{"formula": "NH4In(C2O4)2·2H2O", "sg": "P6222", "xc": "r2SCAN+rVV10 shifted to the HSE06 gap", "long-wavelength refractive index": 1.53, "ion-clamped dielectric constant": 2.33, "n(589 nm)": 1.54, "birefringence Δn at long wavelengths": 0.045, "birefringence at 589 nm": 0.046, "Abbe number V_d": 51}
{"formula": "VLuF6", "sg": "C2/m", "xc": "r2SCAN+U shifted to the HSE06 gap", "long-wavelength refractive index": 1.45, "ion-clamped dielectric constant": 2.10, "n(589 nm)": 1.46, "birefringence Δn at long wavelengths": 0.005, "birefringence at 589 nm": 0.006, "Abbe number V_d": 66}
{"formula": "InSr11P9", "sg": "Iba2", "xc": "r2SCAN+rVV10 shifted to the HSE06 gap", "long-wavelength refractive index": 2.86, "ion-clamped dielectric constant": 8.16, "n(589 nm)": 3.56, "birefringence Δn at long wavelengths": 0.047, "birefringence at 589 nm": 0.168, "absorption threshold for vertical transitions at α = 1 μm⁻¹ [eV]": 2.13}
{"formula": "NbRb3PoSe3", "sg": "R3m", "xc": "r2SCAN shifted to the HSE06 gap+SOC", "long-wavelength refractive index": 2.27, "ion-clamped dielectric constant": 5.13, "n(589 nm)": 2.73, "birefringence Δn at long wavelengths": 0.057, "birefringence at 589 nm": 0.300, "absorption threshold for vertical transitions at α = 1 μm⁻¹ [eV]": 2.04}
{"formula": "HgAg2SiO4", "sg": "Fmm2", "xc": "r2SCAN shifted to the HSE06 gap", "long-wavelength refractive index": 2.10, "ion-clamped dielectric constant": 4.42, "n(589 nm)": 2.17, "birefringence Δn at long wavelengths": 0.114, "birefringence at 589 nm": 0.155, "absorption threshold for vertical transitions at α = 1 μm⁻¹ [eV]": 1.53}
{"formula": "TiMg6O8", "sg": "Fm-3m", "xc": "r2SCAN shifted to the HSE06 gap", "long-wavelength refractive index": 1.79, "ion-clamped dielectric constant": 3.22, "n(589 nm)": 1.82, "Abbe number V_d": 42, "absorption threshold for vertical transitions at α = 1 μm⁻¹ [eV]": 5.51, "computed onset–gap separation (E_onset − E_gap) [eV]": 0.04}
{"formula": "C10H16N2O4", "sg": "P21/c", "xc": "r2SCAN+rVV10 shifted to the HSE06 gap", "long-wavelength refractive index": 1.61, "ion-clamped dielectric constant": 2.60, "n(589 nm)": 1.63, "birefringence Δn at long wavelengths": 0.125, "birefringence at 589 nm": 0.131, "Abbe number V_d": 40}
{"formula": "K2GaB5O10·4H2O", "sg": "C2221", "xc": "r2SCAN shifted to the HSE06 gap", "long-wavelength refractive index": 1.50, "ion-clamped dielectric constant": 2.24, "n(589 nm)": 1.51, "birefringence Δn at long wavelengths": 0.030, "birefringence at 589 nm": 0.031, "Abbe number V_d": 78}